First-principles data

When Rb2KUO4 (space group C2/m) is calculated with hybrid DFT (HSE06), the computed band gap Eg is 3.64 eV.